Computed values

Cu3In2AlO6 in C2/m was studied in MACE-MPA-0 (machine-learned potential), where its lowest optical phonon at the zone centre (negative if imaginary) equals 60.10 cm⁻¹.

A nanosheet of boron nitride in P$\bar{6}$m2 (2-layer) was studied in rev-vdW-DF2, where its lowest optical phonon at the zone centre (negative if imaginary) equals 31.78 cm⁻¹.

IrRhZnGe in F-43m was studied in PET-OMat-S (machine-learned potential), where its lowest optical phonon at the zone centre (negative if imaginary) equals 137.3 cm⁻¹.

ScMo2Ga4 in I4/mmm was studied in PBEsol, where its lowest optical phonon at the zone centre (negative if imaginary) equals 92.95 cm⁻¹.

Within PBE, TaNbP$_{2}$ in Cm is found to have a lowest optical phonon at the zone centre (negative if imaginary) of 131.0 cm⁻¹.

Ti$_{2}$ZrCN$_{2}$ in I4/mmm was studied in PBEsol, where its lowest optical phonon at the zone centre (negative if imaginary) equals 215.7 cm⁻¹.

Within PET-MAD-S 1.6+D3(BJ) (machine-learned potential), Y$_{2}$Sc$_{2}$InN$_{5}$ in C2/m is found to have a lowest optical phonon at the zone centre (negative if imaginary) of 102.6 cm⁻¹.

W$_{2}$MoSi$_{6}$ in C222 was studied in SevenNet-l3i5 (machine-learned potential), where its lowest optical phonon at the zone centre (negative if imaginary) equals 92.20 cm⁻¹.

Hg$_{4}$ZnTe$_{5}$ in Imm2 was studied in PET-OMat-S+D3(BJ) (machine-learned potential), where its lowest optical phonon at the zone centre (negative if imaginary) equals 15.73 cm⁻¹.

Within PET-OMat-S (machine-learned potential), Pt$_{2}$Ni$_{3}$Cu in P2/m is found to have a lowest optical phonon at the zone centre (negative if imaginary) of 70.79 cm⁻¹.

Within PET-OMat-S (machine-learned potential), Ag2NiSn in Pmn21 is found to have a lowest optical phonon at the zone centre (negative if imaginary) of 56.88 cm⁻¹.

Within PBEsol, PtAuSn$_{8}$ in C222 is found to have a lowest optical phonon at the zone centre (negative if imaginary) of 39.77 cm⁻¹.

ZnSiN2 in R3m was studied in SevenNet-l3i5 (machine-learned potential), where its lowest optical phonon at the zone centre (negative if imaginary) equals 167.4 cm⁻¹.

Within EAM (force field), CoPtNi in Imm2 is found to have a lowest optical phonon at the zone centre (negative if imaginary) of 122.1 cm⁻¹.

Within PET-MAD-S 1.6+D3(BJ) (machine-learned potential), BiSbTe$_{3}$ in P2/m is found to have a lowest optical phonon at the zone centre (negative if imaginary) of 39.16 cm⁻¹.

Within PET-OMat-S (machine-learned potential), Y$_{2}$AlSnSi$_{2}$ in C2/m is found to have a lowest optical phonon at the zone centre (negative if imaginary) of 99.98 cm⁻¹.

Within MACE-MPA-0 (machine-learned potential), Cs$_{3}$BrI$_{2}$ in Cmmm is found to have a lowest optical phonon at the zone centre (negative if imaginary) of 23.94 cm⁻¹.

Sr$_{2}$AgO$_{4}$ in I4/mmm was studied in SevenNet-l3i5 (machine-learned potential), where its lowest optical phonon at the zone centre (negative if imaginary) equals 62.52 cm⁻¹.

Within MACE-MPA-0 (machine-learned potential), Rh$_{3}$Ni$_{2}$ in C2/m is found to have a lowest optical phonon at the zone centre (negative if imaginary) of 118.6 cm⁻¹.

Within MACE-MPA-0 (machine-learned potential), Sr2HfRuO6 in I4/m is found to have a lowest optical phonon at the zone centre (negative if imaginary) of -36.35 cm⁻¹.

Within LDA, C in R-3m is found to have a lowest optical phonon at the zone centre (negative if imaginary) of 35.00 cm⁻¹.

Within PET-OMat-S (machine-learned potential), Na3Pb2 in C2/m is found to have a lowest optical phonon at the zone centre (negative if imaginary) of 42.75 cm⁻¹.

TiCoNi$_{2}$Si$_{2}$ in Pmc2$_{1}$ was studied in LDA, where its lowest optical phonon at the zone centre (negative if imaginary) equals 106.0 cm⁻¹.

CdHfAs2O8 in I-4m2 was studied in PBEsol, where its lowest optical phonon at the zone centre (negative if imaginary) equals 71.21 cm⁻¹ and its mean electronic relative permittivity equals 4.122.